Simulation summary

We ran r²SCAN on an O atom (bonded to 1 Ga and 2 Zn; 3.93 Å from the defect) at an O vacancy (charge +2; the missing O was bonded to 1 Ga and 2 Zn; nearest metals Zn at 2.3 Å, Zn at 2.6 Å, Ga at 2.9 Å, Zn at 3.1 Å and Zn at 3.1 Å) in a-GaZnO (Ga:Zn = 1:2) (remark: not checked against measurements; a learned potential made the glass; without the cell's charged background, about 0.2 eV higher per unit of positive charge; with the core hole its sign may differ) and found that its initial-state O 1s binding-energy shift (relative to its element's mean in the defect-free film) is 0.22 eV and its initial-state O 1s binding-energy shift (relative to the same atom without the defect) is 0.01 eV. We ran r²SCAN on an O atom (bonded to 3 In and 1 Zn; 3.42 Å from the defect) at an O vacancy holding one H (charge -1; as H on metal; the missing O was bonded to 4 In; nearest metals In at 1.7 Å, In at 1.9 Å, In at 2.6 Å, In at 2.6 Å and In at 4.0 Å) in amorphous In-Ga-Zn oxide (In:Ga:Zn = 10:1:1) (remark: not checked against measurements; a learned potential made the glass; it may ionize in a larger cell; metals trap two of the electrons, and in HSE06 such forms are almost never as stable as charge +1; without the cell's charged background, about 0.2 eV higher per unit of positive charge; with the core hole its sign may differ) and found that its initial-state O 1s binding-energy shift (relative to its element's mean in the defect-free film) is -0.09 eV and its initial-state O 1s binding-energy shift (relative to the same atom without the defect) is -0.06 eV.